Q: What does DFT-r2SCAN give for 4H-SiC (space group P6₃mc) in which V replaces 6.25% of the Si atoms (3.0×10²¹ cm⁻³) (periodic array of neutral dopants, site beside 4 C (quasi-cubic), at the undoped r2SCAN lattice, no spin-orbit coupling) (remark: not checked against measurements)?
A: The calculated mean energy of the majority-spin V d level in the gap above the valence band edge is 1.58 eV, the calculated onset of the majority-spin V d-derived gap states above the VBM is 1.37 eV, the calculated top of the majority-spin V d impurity band in the band gap, measured from the valence band maximum is 1.90 eV, the filling of the majority-spin V d level in the gap is 50 % and the share on V of the majority-spin V d level in the gap is 83 %.